Calculated properties

[DFT (r2SCAN)] MgPd2PtO6 (Cmmm), at 300 K: median free path ℓ of the phonons that carry heat = 120 nm, median v_g (heat carriers) = 3.2 km s⁻¹, median τ_ph (heat carriers) = 32 ps